Calculated properties

At the HSE06+SOC level, LiMgAuSn [F-43m] shows an equilibrium electron-hole pair density of the undoped crystal at 300 K of 1.1e+21 cm⁻³, an equilibrium electron-hole pair density of the undoped crystal at 600 K of 1.1e+21 cm⁻³ and an equilibrium electron-hole pair density of the undoped crystal at 900 K of 1.2e+21 cm⁻³.
According to r²SCAN, Y3C4 [P4/mnc] (T = 300 K) (remark: metallic, and in good metals electrons carry most of the heat; the lattice part leaves out scattering by electrons, so may be too high) has a single-grain lattice thermal conductivity κl (a axis, 100 nm grain) of 2.8 W m-1 K-1, a b-axis κph within one 100 nm crystallite of 2.8 W m-1 K-1 and a grain-interior phonon thermal conductivity parallel to c at 100 nm grain size of 1.8 W m-1 K-1.
According to r²SCAN, Pr4O4Se3 [Amm2] has a vibrational contribution to the free energy at 50 K of 42 meV per atom, a vibrational contribution to the free energy at 100 K of 38 meV per atom, a vibrational contribution to the free energy at 200 K of 22 meV per atom, a vibrational contribution to the free energy at 298 K of -4 meV per atom, a vibrational contribution to the free energy at 600 K of -125 meV per atom and a vibrational contribution to the free energy at 1000 K of -343 meV per atom.
At the r²SCAN level, AgCrO3F [C2/m] (remark: without LO-TO splitting) shows a highest phonon wavenumber at q = 0 (without LO–TO splitting) of 986 cm-1.
At the r²SCAN level, LaMnOTe2 [C2/m] shows an rms vibrational amplitude of La in the a direction at 298 K of 0.097 Å, a root-mean-square displacement of lanthanum atoms along b at 298 K of 0.084 Å, a √⟨u_c²⟩ of La at 298 K of 0.104 Å, an rms vibrational amplitude of Mn in the a direction at 298 K of 0.104 Å, a root-mean-square displacement of manganese atoms along b at 298 K of 0.098 Å and a √⟨u_c²⟩ of Mn at 298 K of 0.108 Å.
At the r2SCAN+U level, Sr2MnTiO6 [Fm-3m] (T = 600 K) shows a 50% thermal conductivity accumulation frequency of 150 cm-1 and a 90% thermal conductivity accumulation frequency of 379 cm-1.
According to r2SCAN+rVV10, BaSrMgSe3 [Pnma] (at 300 K) has a 50% thermal conductivity accumulation frequency of 42 cm-1 and a 90% thermal conductivity accumulation frequency of 103 cm-1.
At the r²SCAN level, Zn2Ti3O8 [P4332] (at 600 K) shows a third-order anharmonic force in classically sampled thermal configurations as a percent of the harmonic force of 22, a four-phonon percentage of the total scattering rate of heat-carrying phonons of 14 and a percentage of κ_lat carried by phonon coherences of 22.
At the r2SCAN+SOC level, n-type carriers in InP shows a maximum PF/τ at 900 K with a Seebeck coefficient of at least 100 μV/K in magnitude of 5.8 ×10¹⁰ W/(m K² s).
At the r2SCAN+U level, Sr2FeSbO6 [P21/c] (at 600 K) shows a single-grain lattice thermal conductivity κl (a axis, 100 nm grain) of 1.8 W m-1 K-1, a b-axis κph within one 100 nm crystallite of 1.8 W m-1 K-1 and a grain-interior phonon thermal conductivity parallel to c at 100 nm grain size of 1.7 W m-1 K-1.
According to r²SCAN, Bi2TiO5 [C2/c] has a frequency of the most intense IR-active phonon of 456 cm-1, an IIR of the strongest band of 1638 km/mol, a combined IR intensity of all vibrational modes of 10358 km/mol and an ωLO,max of 818 cm-1.
At the r²SCAN level, SrCaZnAsP [Cmc21] shows an rms vibrational amplitude of Sr in the a direction at 298 K of 0.097 Å, a root-mean-square displacement of strontium atoms along b at 298 K of 0.094 Å, a √⟨u_c²⟩ of Sr at 298 K of 0.128 Å, an rms vibrational amplitude of Ca in the a direction at 298 K of 0.092 Å, a root-mean-square displacement of calcium atoms along b at 298 K of 0.103 Å and a √⟨u_c²⟩ of Ca at 298 K of 0.085 Å.